Co(0001) (clean surface), reaction Ru(tmm)(CO)3 → C7H5O3Ru* + H* (by C-H scission; Ru(tmm)(CO)3 = tricarbonyl(trimethylenemethane)ruthenium) at a full inhibitor layer of (dimethylamino)trimethylsilane (bound by SiMe3(NMe2) → SiC5H14N* + ½ H2; 2.0 per nm²), 1.47 nm² cell
functional: optB88-vdW//r2SCAN+rVV10
remark: not checked against measurements; the inhibitors move aside, over an unknown barrier; the top may be a constrained point on the way into the layer
transition-state energy referenced to the reactants at infinite separation: -0.18 eV
ΔETS, inhibited minus uninhibited surface, each at its best site: 1.79 eV

amorphous SiO₂ with 4.1×10¹⁴ OH/cm², reaction [C2H3O2]* + HfI4 → I* + [C2H3O2]HfI3 at a full inhibitor layer of acetic acid (bound by AcOH + OH* → C2H3O2* + H2O; 3.4 per nm²), 1.45 nm² cell
functional: ωB97M-V//r2SCAN+rVV10
remark: not checked against measurements; one patch of a glass that a learned potential made; the slab has a lower form
transition-state energy referenced to the reactants at infinite separation: 0.32 eV
activation barrier from the adsorbed state: 2.03 eV
reaction energy from the separated reactants to the adsorbed products: -0.74 eV
ΔEr for non-interacting reactants going to non-interacting products: 0.21 eV

bare Cu(111), reaction RuO4 → RuO3* + O* at a full inhibitor layer of butylamine (bound by BuNH2 → C4H10N* + ½ H2; 6.1 per nm²), less one molecule per cell,, 1.48 nm² cell
functional: r2SCAN+rVV10
remark: not checked against measurements; from a constrained structure, not a true saddle
transition-state energy referenced to the reactants at infinite separation: -3.10 eV
activation barrier from the adsorbed state: 0.49 eV
ΔETS, inhibited minus uninhibited surface, each at its best site: -0.29 eV

amorphous Al2O3 with 7.2 OH per nm², reaction Mo(C6H6)2 → Mo(C6H6)* + C6H6 at a full inhibitor layer of aniline (bound by aniline + OH* → C6H6N* + H2O; 4.5 per nm²), less one molecule per cell,, 1.11 nm² cell
functional: HSE06-D3(BJ)//r2SCAN+rVV10
remark: not checked against measurements; a structure isn't fully relaxed; from a constrained structure, not a true saddle; one patch of a glass that a learned potential made; the constraint may raise the top; the slab has a lower form
transition-state energy referenced to the reactants at infinite separation: 4.26 eV
ΔETS, inhibited minus uninhibited surface, each at its best site: 3.45 eV

Mo(110) (clean surface), reaction [C6H17N2Si]* + Ru(EtCp)2 → EtCp* + [C6H17N2Si]Ru(EtCp)* (Ru(EtCp)2 = bis(ethylcyclopentadienyl)ruthenium) at a full inhibitor layer of bis(dimethylamino)dimethylsilane (bound by SiMe2(NMe2)2 → SiC6H17N2* + ½ H2; 2.0 per nm²), 1.54 nm² cell
functional: r2SCAN+rVV10
remark: not checked against measurements; from a constrained structure, not a true saddle
transition-state energy referenced to the reactants at infinite separation: 4.57 eV
activation barrier from the adsorbed state: 5.36 eV

W(110) (clean surface), reaction C4H9* + NH3 → C4H10 + NH2* at a full inhibitor layer of butanethiol (bound by BuSH → C4H9* + S* + ½ H2; 2.7 per nm²), 1.48 nm² cell
functional: optB88-vdW//r2SCAN+rVV10
remark: r2SCAN+rVV10 missed its lab check on layers' densities and losses
transition-state energy referenced to the reactants at infinite separation: 0.53 eV
reaction energy from the separated reactants to the adsorbed products: -1.38 eV
ΔEr for non-interacting reactants going to non-interacting products: -0.78 eV
desorption energy of the gaseous by-product: 0.60 eV

amorphous As2Se3, reaction As-As + H2O → As-OH + H-As of one molecule with one As-As bond, at one 2.52 Å bond picked for a low transition state, with the attacked As bonded to 2 Se and 1 As, and the leaving As to 2 Se and 1 As at angles of 86° and 96° to the bond
functional: rev-vdW-DF2 on r2SCAN+rVV10 geometries
remark: barely checked against measurements; a learned potential made the glass; other bonds change too; probably about 0.2 eV too low, to judge by coupled cluster on molecules; the highest of 2 saddles; includes a lasting rearrangement of the glass
transition state energy ETS (referenced to the free gas and pristine glass): 1.06 eV

hydroxylated monoclinic ZrO2(-111), with 4.5 bridging OH per nm², reaction Zr(NMe2)4 → Zr(NMe2)3* + NMe2* (Zr(NMe2)4 = tetrakis(dimethylamido)zirconium) at a full inhibitor layer of (dimethylamino)trimethylsilane (bound by SiMe3(NMe2) + H* → SiC3H9* + C2H7N; 3.0 per nm²), 1.33 nm² cell
functional: r2SCAN+rVV10
remark: not checked against measurements; a higher saddle may lie on the way; from a constrained structure, not a true saddle
transition-state energy referenced to the reactants at infinite separation: 2.67 eV
activation barrier from the adsorbed state: 3.38 eV
ΔETS, inhibited minus uninhibited surface, each at its best site: 4.31 eV

bare Ru(0001), reaction RuO4 → RuO3* + O* at a full inhibitor layer of pyridine (bound by pyridine → pyridine*; 2.5 per nm²), less one molecule per cell,, 1.57 nm² cell
functional: optB88-vdW//r2SCAN+rVV10
remark: not checked against measurements; from a constrained structure, not a true saddle; its electronic state is in doubt
transition-state energy referenced to the reactants at infinite separation: -4.90 eV
ΔETS, inhibited minus uninhibited surface, each at its best site: -0.34 eV

pristine TiN(100), reaction [CHO2]* + Ru(EtCp)2 → EtCp* + [CHO2]Ru(EtCp)* (Ru(EtCp)2 = bis(ethylcyclopentadienyl)ruthenium) at a full inhibitor layer of HCOOH (bound by HCOOH → CHO2* + ½ H2; 5.6 per nm²), 1.78 nm² cell
functional: r2SCAN+rVV10
remark: not checked against measurements; from a constrained structure, not a true saddle
transition-state energy referenced to the reactants at infinite separation: 3.10 eV
activation barrier from the adsorbed state: 3.95 eV

Si₃₀C₁₀O₅₅H₃₀ model of organosilicate glass (SiCOH) with a methyl-to-silicon ratio of 1:3, reaction Si-O + H2O → Si-OH + H-O of one molecule with one Si-O bond, lowest found in a search over such bonds
functional: r2SCAN+rVV10
remark: barely checked against measurements; the glass is a bond-switching model; probably about 0.2 eV too low, to judge by coupled cluster on molecules
transition state energy ETS (referenced to the free gas and pristine glass): 0.51 eV

amorphous HfSiO4, reaction Hf-O + HCl → Hf-Cl + H-O of one molecule with one Hf-O bond, at one 1.99 Å bond picked for a low transition state, with the attacked Hf bonded to 5 O, and the leaving O to 1 Si and 1 Hf at an angle of 109° to the bond
functional: r2SCAN+rVV10
remark: barely checked against measurements; a learned potential made the glass; probably about 0.2 eV too low, to judge by coupled cluster on molecules; the search is unsure in glasses with a metal; the attacked bond doesn't fully break
transition state energy ETS (referenced to the free gas and pristine glass): -0.32 eV
activation energy Ea from the lowest-energy pre-reaction state at the bond: 0.21 eV

amorphous WO₃ with an OH density of 4.1 nm⁻², as a model of native W oxide, reaction O-H* + MoO2Cl2 → O-MoO2Cl* + HCl at a full inhibitor layer of acetic acid (bound by AcOH + OH* → C2H3O2* + H2O; 3.4 per nm²), less one molecule per cell,, 1.46 nm² cell
functional: r2SCAN+rVV10
remark: not checked against measurements; one patch of a glass that a learned potential made
transition-state energy referenced to the reactants at infinite separation: 0.00 eV
activation barrier from the adsorbed state: 0.82 eV
ΔETS, inhibited minus uninhibited surface, each at its best site: 0.29 eV
reaction energy from the separated reactants to the adsorbed products: -0.22 eV

native oxide of Co metal (wurtzite CoO(0001) model, 5.7 bridging OH groups per nm²), reaction O-H* + HfCl4 → O-HfCl3* + HCl, 1.40 nm² cell
functional: rev-vdW-DF2//r2SCAN+rVV10
remark: r2SCAN+rVV10 missed its lab check on barriers; other bonds change too; the products lie above the transition state; the saddle covers only an earlier part of the step; the saddle covers only part of the step; this method nearly closes the oxide's gap
transition-state energy referenced to the reactants at infinite separation: -2.06 eV

hydroxylated wurtzite ZnO(0001) (5.6 bridging OH/nm²), reaction O-H* + HfCl4 → O-HfCl3* + HCl, 1.08 nm² cell
functional: r2SCAN+rVV10
remark: this method missed its lab check on barriers; other bonds change too; the polar slab has an unscreened field
transition-state energy referenced to the reactants at infinite separation: -2.87 eV
largest on-path barrier, referenced to a local minimum along the path: 1.47 eV

a-SiCN:H (39 at.% H, Si₃₆N₂₂C₂₈H₅₄), reaction Si-C + HF → Si-F + H-C of one molecule with one Si-C bond, at one 1.89 Å bond picked for a low product, with the attacked Si bonded to 1 H, 1 N and 2 C, and the leaving C to 1 H and 3 Si at angles of 90°, 110° and 146° to the bond
functional: PBE0-D3(BJ) on r2SCAN+rVV10 geometries
remark: barely checked against measurements; the glass is a bond-switching model; probably about 0.2 eV too low, to judge by coupled cluster on molecules
transition state energy ETS (referenced to the free gas and pristine glass): 0.76 eV
activation energy Ea from the lowest-energy pre-reaction state at the bond: 1.07 eV

amorphous GeO2, reaction Ge-O + HF → Ge-F + H-O of one molecule with one Ge-O bond, at one 1.76 Å bond picked for a low transition state, with the attacked Ge bonded to 4 O, and the leaving O to 2 Ge at an angle of 110° to the bond
functional: rev-vdW-DF2 on r2SCAN+rVV10 geometries
remark: barely checked against measurements; a learned potential made the glass; probably about 0.2 eV too low, to judge by coupled cluster on molecules; the attacked bond doesn't fully break
transition state energy ETS (referenced to the free gas and pristine glass): 0.05 eV

amorphous Si₃N₄ surface with 4.3 NH₂ nm⁻² and 4.3 NH nm⁻², reaction MeSO3H → O3SMe* + H* (by O-H scission, opening one of the surface's Si-N bonds; MeSO3H = methanesulfonic acid), 1.16 nm² cell
functional: ωB97M-V//r2SCAN+rVV10
remark: r2SCAN+rVV10 missed its lab check on barriers; a higher saddle may lie on the way; its edge-sharing tetrahedra may be unusually reactive; one patch of a glass that a learned potential made; the slab has a lower form
transition-state energy referenced to the reactants at infinite separation: -1.25 eV
largest on-path barrier, referenced to a local minimum along the path: 0.41 eV

OSG (SiCOH) with two methyl groups per three Si atoms (modeled as Si₂₇C₁₈O₄₅H₅₄), reaction Si-CH3 + H2 → Si-H + CH4 of one molecule with one Si-CH3 bond, at one 1.83 Å bond picked for a low transition state, with the attacked Si bonded to 3 O and 1 C, and the leaving C to 3 H and 1 Si at angles of 110°, 111° and 113° to the bond
functional: r2SCAN+rVV10
remark: barely checked against measurements; the glass is a bond-switching model; other bonds change too; probably about 0.2 eV too low, to judge by coupled cluster on molecules
transition state energy ETS (referenced to the free gas and pristine glass): 2.80 eV
activation energy Ea from the lowest-energy pre-reaction state at the bond: 2.84 eV

amorphous HfO2 with 6.7 OH per nm², reaction O-H* + MoO2Cl2 → O-MoO2Cl* + HCl at a full inhibitor layer of acetylacetone (enol) (bound by Hacac + OH* → C5H7O2* + H2O; 3.3 per nm²), 1.19 nm² cell
functional: r2SCAN+rVV10
remark: not checked against measurements; from a constrained structure, not a true saddle; one patch of a glass that a learned potential made
transition-state energy referenced to the reactants at infinite separation: 0.18 eV
activation barrier from the adsorbed state: 0.85 eV
ΔETS, inhibited minus uninhibited surface, each at its best site: 1.29 eV

InGaZnO₄ (amorphous), reaction Ga-O + H2 → Ga-H + H-O of one molecule with one Ga-O bond, at one 2.13 Å bond picked for a low transition state, with the attacked Ga bonded to 5 O, and the leaving O to 2 Zn, 1 In and 1 Ga at angles of 93°, 121° and 129° to the bond
functional: PBE0-D3(BJ) on r2SCAN+rVV10 geometries
remark: barely checked against measurements; a learned potential made the glass; probably about 0.2 eV too low, to judge by coupled cluster on molecules; the search is unsure in glasses with a metal; reducing the cations instead may be far more favourable
transition state energy ETS (referenced to the free gas and pristine glass): 1.05 eV
activation energy Ea from the lowest-energy pre-reaction state at the bond: 0.54 eV

amorphous Ta₂O₅ with 4.7×10¹⁴ OH/cm², reaction O-H* + Hf(NMe2)4 → O-Hf(NMe2)3* + HNMe2 (Hf(NMe2)4 = tetrakis(dimethylamido)hafnium) at a full inhibitor layer of acetic acid (bound by AcOH + OH* → C2H3O2* + H2O; 3.9 per nm²), less one molecule per cell,, 1.27 nm² cell
functional: HSE06-D3(BJ)//r2SCAN+rVV10
remark: not checked against measurements; from a constrained structure, not a true saddle; one patch of a glass that a learned potential made; the slab has a lower form
transition-state energy referenced to the reactants at infinite separation: -1.62 eV

Ge(111) surface with Cl termination, reaction SiH2(g) + Cl* → SiH2Cl* (insertion in a surface bond) at a surface Ge atom, 1.25 nm² cell
functional: rev-vdW-DF2//r2SCAN+rVV10
remark: not checked against measurements; a barrierless path may exist; a structure isn't fully relaxed; other bonds change too; the products lie above the transition state; the saddle covers only part of the step
apparent barrier referenced to separated reactants: -2.04 eV

Na₂Si₂O₅ (amorphous), reaction Na-O + H2O → Na-OH + H-O of one molecule with one Na-O bond, at one 2.48 Å bond picked for a low transition state, with the attacked Na bonded to 4 O, and the leaving O to 1 Si and 3 Na at angles of 96°, 120° and 121° to the bond
functional: rev-vdW-DF2 on r2SCAN+rVV10 geometries
remark: barely checked against measurements; a learned potential made the glass; other bonds change too; probably about 0.2 eV too low, to judge by coupled cluster on molecules; the search is unsure in glasses with a metal; leaves out any barrier to the bond's final parting; includes a lasting rearrangement of the glass
transition state energy ETS (referenced to the free gas and pristine glass): -0.54 eV

Si₂N₂O (amorphous), reaction Si-O + HBr → Si-Br + H-O of one molecule with one Si-O bond, at one 1.63 Å bond picked for a low transition state and for a low product, with the attacked Si bonded to 3 O and 1 N, and the leaving O to 2 Si at an angle of 120° to the bond
functional: rev-vdW-DF2 on r2SCAN+rVV10 geometries
remark: barely checked against measurements; a learned potential made the glass; probably about 0.2 eV too low, to judge by coupled cluster on molecules; the attacked bond doesn't fully break
transition state energy ETS (referenced to the free gas and pristine glass): 0.56 eV
activation energy Ea from the lowest-energy pre-reaction state at the bond: 0.26 eV

Pt(111) (clean surface), reaction MoCl5 → MoCl4* + Cl* at a full inhibitor layer of acetylacetone (enol) (bound by Hacac → C5H7O2* + ½ H2; 2.4 per nm²), less one molecule per cell,, 1.67 nm² cell
functional: r2SCAN+rVV10
remark: not checked against measurements
transition-state energy referenced to the reactants at infinite separation: -2.84 eV
activation barrier from the adsorbed state: 0.34 eV
ΔETS, inhibited minus uninhibited surface, each at its best site: 0.27 eV
reaction energy from the separated reactants to the adsorbed products: -3.11 eV

non-crystalline SiC hydrogenated to 42 at.% H (cell formula Si₄₀C₄₄H₆₀), reaction Si-CH3 + HF → Si-F + CH4 of one molecule with one Si-CH3 bond, lowest found in a search over such bonds
functional: PBE0-D3(BJ) on r2SCAN+rVV10 geometries
remark: barely checked against measurements; the glass is a bond-switching model; probably about 0.2 eV too low, to judge by coupled cluster on molecules
transition state energy ETS (referenced to the free gas and pristine glass): 1.26 eV

BPSG with an atomic ratio B:P:Si = 3:2:14 (modeled as Si₂₈B₆P₄O₇₅), reaction B-O + NH3 → B-NH2 + H-O of one molecule with one B-O bond, lowest found in a search over such bonds
functional: r2SCAN on r2SCAN+rVV10 geometries
remark: barely checked against measurements; the glass is a bond-switching model; probably about 0.2 eV too low, to judge by coupled cluster on molecules
transition state energy ETS (referenced to the free gas and pristine glass): 0.31 eV

amorphous SiBCN with 8 at.% H (Si₂₈B₂₄N₅₄C₈H₁₀ model), reaction Si-C + HF → Si-F + H-C of one molecule with one Si-C bond, at one 1.82 Å bond picked for a low transition state, with the attacked Si bonded to 3 N and 1 C, and the leaving C to 1 B and 2 Si at angles of 106° and 133° to the bond
functional: r2SCAN on r2SCAN+rVV10 geometries
remark: barely checked against measurements; the glass is a bond-switching model; other bonds change too; this glass's gap and easiest reactions may be those of defects; probably about 0.2 eV too low, to judge by coupled cluster on molecules; the attacked bond doesn't fully break; counted from a lower form of the glass
transition state energy ETS (referenced to the free gas and pristine glass): -0.44 eV